Formula, Space group, Functional, Computed band-gap energy [eV]
TiPd₈Al₂, "Immm, #71", DFT-r2SCAN, 0.0